First-principles data

Crystal, Space group, Case, Method, ΔE_sub [eV]
CdZn₃S₃Te, #156, "substitutional Cu on the Cd site (Cu_Cd) (next to 1 S and 3 Te), 1 in 6", DFT (r2SCAN), -0.13